{"compound": "single Ru adatom on the Cu_0.75Ga_0.25 top layer of Cu(100)", "method": "transition-state theory on PBEsol with r²SCAN+rVV10's prefactor", "remark": "not checked against measurements; the added element's arrangement is assumed", "hopping rate per path in the easiest direction at 25 °C [s⁻¹]": 0.00027, "hopping rate per path in the easiest direction at 100 °C [s⁻¹]": 0.47, "hopping rate per path in the easiest direction at 250 °C [s⁻¹]": 2300, "hopping rate per path in the easiest direction at 400 °C [s⁻¹]": 260000}
{"compound": "reduced-density amorphous InGaZnO₄ (ρ = 5.24 g cm⁻³)", "system": "11 O atoms (those within 4 Å of the defect) at an O vacancy (charge +2; the missing O was bonded to 2 In and 2 Zn; nearest metals In at 2.0 Å, Zn at 2.2 Å, Zn at 2.3 Å, Ga at 3.4 Å and Ga at 3.8 Å)", "method": "r2SCAN meta-GGA", "remark": "not checked against measurements; a learned potential made the glass; includes a lasting rearrangement of the glass; without the cell's charged background, about 0.2 eV higher per unit of positive charge", "initial-state contribution to the mean oxygen 1s binding-energy shift from the same atoms in the absence of the defect [eV]": 0.23}
{"compound": "amorphous HfO₂ surface with OH at an areal density of 6.7 nm⁻²", "system": "C atom (bonded to 3 H and Si; one of 3 alike) of intact adsorbed SiMe3(OMe), at a coverage of 0.84/nm²", "method": "PBEsol ΔSCF on r²SCAN+rVV10 geometries", "remark": "its lab check passed, but had no case like this; one small patch, and a learned potential made the glass", "C 1s core-electron binding energy (CEBE) from the adsorbate-free substrate's vacuum level on a scale anchored to one measured line [eV]": 288.96}
{"compound": "sapphire (aluminum oxide)", "system": "substitutional La impurity at the Al site", "method": "DD-RSH-CAM", "d_NN(La–O) at q = +4 [Å]": 2.17, "off-center displacement of La (charge state +4) [Å]": 0.66, "d_NN(La–O) at q = +2 [Å]": 2.15, "off-center displacement of La (charge state +2) [Å]": 0.54, "d_NN(La–O) at q = +1 [Å]": 2.14, "off-center displacement of La (charge state +1) [Å]": 0.54}
{"compound": "the gas-phase ligand exchange ScCl3 + Al(CH3)3 → Sc(CH3)Cl2 + Al(CH3)2Cl", "method": "collision-limit rate theory on ωB97M-V//ωB97X-D3(BJ)", "remark": "not checked against measurements; no saddle was found, and the real rate may be far lower; the pair may be trapped as a complex", "log10 of an upper limit on the rate constant (cm³ molecule⁻¹ s⁻¹) at 100 °C in the high-pressure limit": -13.9, "log10 of an upper limit on the rate constant (cm³ molecule⁻¹ s⁻¹) at 200 °C in the high-pressure limit": -12.6, "log10 of an upper limit on the rate constant (cm³ molecule⁻¹ s⁻¹) at 300 °C in the high-pressure limit": -11.8, "log10 of an upper limit on the rate constant (cm³ molecule⁻¹ s⁻¹) at 400 °C in the high-pressure limit": -11.2}
{"compound": "Si(100)-(2×1):H (one H on each dimer atom) with 5.1 H per nm² replaced by F", "system": "removal of one surface atom as SiF(g), in-plane supercell area: 1.18 nm2", "method": "rev-vdW-DF2//r²SCAN+rVV10", "remark": "not checked against measurements; an upper bound", "ΔE_removal at the most favorable site found, with any ligands drawn from the surface [eV]": 5.57}
{"compound": "amorphous In-Ga-Zn oxide (In:Ga:Zn = 4:2:3)", "system": "O atom (bonded to 1 In, 1 Ga and 1 Zn; 2.92 Å from the defect) at interstitial H (charge +1; as a hydroxyl; nearest metals Zn at 2.3 Å, Zn at 2.4 Å, In at 2.7 Å, In at 2.8 Å and Ga at 2.9 Å)", "method": "LAK on r²SCAN geometries", "remark": "such values missed their lab check; a learned potential made the glass; the structure isn't a minimum in HSE06; includes a lasting rearrangement of the glass", "¹⁷O quadrupolar coupling constant C_Q [MHz]": 4.91}
{"compound": "bond scission of adsorbed NH₂NH that gives NHNH* and H* on ruthenium (101̄5)", "method": "harmonic transition-state theory on optB88-vdW//rev-vdW-DF2", "remark": "the same calculation in rev-vdW-DF2 missed its lab check on barriers", "log10 k_fwd (s⁻¹) at 200 °C": 6.0, "log10 k_fwd (s⁻¹) at 300 °C": 7.3, "log10 k_fwd (s⁻¹) at 400 °C": 8.2, "log10 of the site-normalized backward rate constant in s⁻¹ at unit coverages, 300 °C": 1.8}
{"compound": "Ag substituting for Si at the (110) twin boundary in MnP-type NiSi", "system": "one solute atom per 0.68 nm²", "method": "DFT (PBEsol)", "remark": "not checked against measurements; the fracture surfaces are metastable", "Rice-Wang embrittlement energy per solute atom, signed negative for embrittlers and positive for cohesion enhancers, solute not redistributed after cleavage [eV]": -0.43}
{"compound": "SiH₂N(CH₃)₂_ads → SiHN(CH₃)₂_ads + H_ads on silicon-terminated tetragonal MoSi₂(112)", "method": "r²SCAN+rVV10//rev-vdW-DF2", "remark": "the same calculation in rev-vdW-DF2 missed its lab check", "activation energy (E_a) relative to the adsorbed reactant state [eV]": 0.75}
{"compound": "CsCl-type IrAl(110) exposed to 7.9 fluorine atoms per nm², deposited randomly, post-deposition annealed", "system": "averaged over 2 independent structures, in-plane cell area 101 Å²", "method": "PBEsol + spin-orbit coupling + Boltzmann transport", "remark": "the same calculation in r2SCAN missed its lab check on pure metals; a wider cell would probably scatter more", "drift-momentum loss fraction 1 − p on electron scattering (specular = 0)": 0.437, "resistivity increase due to surface scattering times film thickness, per surface, for thick films, averaged over the direction of current flow [μΩ cm nm]": 18.95, "thickness-normalized surface resistivity contribution, Δρ·t per surface, thick film, [001] current direction [μΩ cm nm]": 15.72, "thickness-normalized surface resistivity contribution, Δρ·t per surface, thick film, [11̄0] current direction [μΩ cm nm]": 22.07}
{"compound": "amorphous oxide with a metal composition of In:Ga:Zn = 4:1:1", "system": "In atom (bonded to 6 O; 2.93 Å from the defect) at an O vacancy holding two H (charge +2; as one H on metal and a hydroxyl; the missing O was bonded to 3 In and 1 Ga; nearest metals In at 2.2 Å, In at 2.2 Å, In at 2.3 Å, Ga at 2.4 Å and In at 3.1 Å)", "method": "r2SCAN meta-GGA", "remark": "such values missed their lab check, which had only other elements; a learned potential made the glass", "C_Q(¹¹⁵In) [MHz]": 219, "quadrupolar asymmetry parameter η_Q": 0.81}
{"compound": "CoSi (cobalt monosilicide)", "space_group": "P2₁3", "system": "randomly distributed C interstitials, c = 3.1/100 per lattice site", "method": "r²SCAN on PBEsol geometries", "remark": "the interstitials may not be on their most stable site", "estimated relative weight of Co states in the Fermi-level PDOS [%]": 92, "estimated relative weight of Si states in the Fermi-level PDOS [%]": 6, "estimated relative weight of C states in the Fermi-level PDOS [%]": 2}
{"compound": "gaseous ZrF2(OH)", "system": "name: difluoro(hydroxo)zirconium", "method": "ωB97M-V without VV10//ωB97X-D3(BJ)", "dipole moment [D]": 2.49}
{"compound": "anatase TiO₂ (101) (bulk I41/amd, free-standing slab, 3 cation layers)", "system": "pristine surface", "method": "r²SCAN+rVV10", "remark": "not checked against measurements", "surface stress f along the 3.77 Å cell axis (f > 0 for tension) [N/m]": 2.13, "surface stress component perpendicular to the 3.77 Å axis (positive in tension) [N/m]": 0.39, "abs. shear surface stress (along the 3.77 Å cell axis) [N/m]": 0.01}
{"compound": "AlN(0001), with NH2 on three in four of the top Al atoms and NH3 on the rest, carrying the product of Ru(tmm)(CO)3 → Ru(tmm)(CO)2* + CO", "system": "reaction Ru(tmm)(CO)2* + H2 → Ru(tmm)(CO)(H2)* + CO, 1.00 nm² cell, gas at 10 Pa", "method": "transition-state theory on rev-vdW-DF2//r²SCAN+rVV10", "remark": "not checked against measurements; the adsorbed and transition states count from slightly different forms of the surface; the polar slab has an unscreened field; the precursor's own reaction is doubtful; the reference surface relaxed to a lower form; with estimated vibrations", "log₁₀ of the net reaction rate per surface site (s⁻¹) at 150 °C, side reactions ignored": -21.4, "log₁₀ of the net reaction rate per surface site (s⁻¹) at 250 °C, side reactions ignored": -16.5, "log₁₀ of the net reaction rate per surface site (s⁻¹) at 350 °C, side reactions ignored": -13.2, "log₁₀ of the net reaction rate per surface site (s⁻¹) at 450 °C, side reactions ignored": -10.8}
{"compound": "SiOCH, modeled as methylated amorphous SiO₂ with 2.8 Si-CH₃ and 1.4 OH per nm²", "system": "reaction C6H15OSi* + H* → C6H16OSi at a full inhibitor layer of butyl(dimethylamino)dimethylsilane (bound by SiMe2(nBu)(NMe2) + H* → SiC6H15* + C2H7N; 0.7 per nm²), 1.45 nm² periodic slab model", "method": "ωB97M-V//r²SCAN+rVV10", "remark": "r2SCAN+rVV10 missed its lab check on layers' densities and losses; from a constrained structure, not a true saddle; one patch of a glass that a learned potential made; the products lie above the transition state; the saddle may be that of another motion; the slab may have a lower form", "kinetic barrier [eV]": 5.67}
{"compound": "hydroxylated monoclinic ZrO₂(1̄11), with 4.5 bridging OH per nm², after replacing 0.8 OH per nm² by Br", "system": "in-plane supercell area: 1.33 nm2", "method": "r²SCAN+rVV10", "broken back-bond count per simulation cell": 0.0}
{"compound": "the gas-phase dissociative electron attachment e⁻ + SiF3(NEtMe) → SiF3⁻ + NEtMe", "method": "B2GP-PLYP-D3(BJ)//ωB97X-D3(BJ)", "remark": "not checked against measurements", "E_th (thermochemical, 0 K) [eV]": 2.18}
{"compound": "adsorbed H₂ on W(110)", "method": "r²SCAN+rVV10//rev-vdW-DF2", "remark": "the same calculation in rev-vdW-DF2 missed its lab check", "chemisorption or physisorption energy (negative if bound) [eV]": -0.58}
{"compound": "C54-titanium disilicide", "system": "He interstitial migration, path: the lowest for long-range travel", "method": "DFT (PBEsol)", "remark": "not checked against measurements", "activation energy for migration [eV]": 0.32}
{"compound": "loss of one H atom from adsorbed AlH₂(CH₂CHCH₂) to the Al/Co-terminated CoAl(110) surface, leaving AlH(CH₂CHCH₂)* and H*", "method": "harmonic transition-state theory on r²SCAN+rVV10//rev-vdW-DF2", "remark": "the same calculation in rev-vdW-DF2 missed its lab check on barriers; the slab's lower magnetic state isn't used", "log10 k_fwd (s⁻¹) at 200 °C": 13.0, "log10 k_fwd (s⁻¹) at 300 °C": 13.0, "log10 k_fwd (s⁻¹) at 400 °C": 13.0, "log10 of the site-normalized backward rate constant in s⁻¹ at unit coverages, 300 °C": 11.3, "log10 of the reaction probability per incident gas molecule at 300 °C": 0.0}
{"compound": "adsorbed HI on Co(0001)", "method": "rev-vdW-DF2", "minimum adsorbate–surface I–Co distance [Å]": 2.65, "I-H bond length of the adsorbed species [Å]": 1.69}
{"compound": "amorphous oxide with a metal composition of In:Ga:Zn = 10:1:1", "system": "In atom (bonded to 6 O at 2.13 to 2.29 Å), defect-free, melt-quenched sample 2", "method": "r²SCAN with semicore states", "remark": "such values missed their lab check, which had only other elements; a learned potential made the glass", "C_Q(¹¹⁵In) [MHz]": 165}